DFT results

When Al diffusion along the coincidence interface of Cu(111) with two sheets of 2H-MoS2 (19:12 surface unit cells, twist angle 6.6°, in-plane strain in MoS2 of -0.2% and -0.2%) is calculated with r2SCAN+rVV10 (remark: the same calculation in r2SCAN missed its lab check; an idealized interface), the relative stability of substitutional Al (energy above the lowest-energy Al state there) is 0.00 eV and the energy of the Al_Cu–V_Cu pair relative to the most stable Al state there is 0.37 eV. When Al migration along the coincidence-lattice interface of Rh(111) with Si-terminated 3C-SiC(111) (4:3 surface unit cells, twist angle 30°, in-plane strain in SiC of 0.7% and 0.7%) is calculated with PBEsol (remark: the same calculation in r2SCAN missed its lab check; an idealized interface), the relative stability of substitutional Al (energy above the lowest-energy Al state there) is 0.00 eV and the energy of the Al_Rh–V_Rh pair relative to the most stable Al state there is 1.57 eV.